Calculated properties

Within HSE06 ΔSCF on r2SCAN geometries, an O vacancy defect in monoclinic ZrO2 (P2_1/c, #14) (charge 0, on the O site with 4 Zr at 2.15 to 2.27 Å, atom: Zr with 6 O at 2.05 to 2.26 Å, 2.2 Å from the defect) (remark: such values missed their lab check, which had only other elements) is found to have a Zr 3d binding energy shift with respect to the pristine bulk of -1.08 eV.

Within r2SCAN ΔSCF, a Zr atom (bonded to 6 O at 1.91 to 2.21 Å; 3.2 Å into the amorphous ZrO2 from the electrode's outer plane) in a stack of TiN(001)–amorphous ZrO2–TiN(001) junction with O added at an areal density of 5.2 nm⁻² (remark: atoms' shifts narrowly missed their lab check; one small model of the interface; the shift's zero is unsure by a few tenths of an eV) is found to have a ΔBE(Zr 3d) vs. the mean in amorphous ZrO2 at 3–5.5 Å from the metal of -0.50 eV.

A Zr atom (bonded to 7 O at 2.04 to 2.25 Å; 6.3 Å into the orthorhombic Hf0.5Zr0.5O2 from the interface) in a stack of (100)-oriented orthorhombic Hf0.5Zr0.5O2 on amorphous SiO2 was studied in r2SCAN ΔSCF on HSE06 geometries (remark: atoms' shifts narrowly missed their lab check; one small model of the interface; the alloy is an ordered stand-in), where its ΔE_B(Zr 3d) relative to the average in the orthorhombic Hf0.5Zr0.5O2 interior equals -0.01 eV.

Within PBEsol ΔSCF on r2SCAN geometries, a Zr atom (bonded to 7 O at 2.06 to 2.40 Å; 4.8 Å into the amorphous ZrO2 from the electrode's outer plane) in a stack of pair of Pt(111) electrodes separated by amorphous ZrO2 (remark: atoms' shifts narrowly missed their lab check; one small model of the interface; the shift's zero is unsure by a few tenths of an eV) is found to have a ΔBE(Zr 3d) vs. the mean in amorphous ZrO2 at 3–5.5 Å from the metal of 0.11 eV, an initial-state Zr 3d binding-energy shift, referenced to the average in the a-ZrO2 at 3–5.5 Å from the metal of 0.18 eV and a Zr 3d binding-energy shift due to final-state effects (reference: average line in amorphous ZrO2, 3 to 5.5 Å from the metal) of -0.07 eV.

A vacancy of O next to a vacancy of Zr in HfZrO4 (Pc) (polar orthorhombic phase, Hf and Zr in alternate (001) planes, charge -2, on the O site with 2 Zr at 2.04 to 2.16 Å and 1 Hf at 2.13 Å, atom: Zr with 6 O at 2.00 to 2.26 Å, 2.4 Å from the defect) was studied in r2SCAN ΔSCF (remark: such values missed their lab check, which had only other elements), where its Zr 3d binding energy shift with respect to the pristine bulk equals -0.21 eV, its initial-state term of ΔE_B(Zr 3d) (defective minus perfect crystal) equals -0.22 eV and its core-hole screening component of the zirconium 3d XPS chemical shift vs. the defect-free crystal equals 0.01 eV.

A Zr atom (bonded to 5 O at 2.05 to 2.42 Å; 2.4 Å from the defect's centre; 2.0 Å into the amorphous ZrO2 from the interface) at an O vacancy (charge +1; spin moment 1 μB; 3.1 Å into the amorphous ZrO2 from the interface) in a stack of amorphous ZrO2 on amorphous Al2O3 was studied in PBEsol ΔSCF on HSE06 geometries (remark: atoms' shifts narrowly missed their lab check; one small model of the interface; the mean of any spin-split line; includes a wider rearrangement of the stack), where its Zr 3d chemical shift relative to the same atom in the absence of the defect equals -0.58 eV.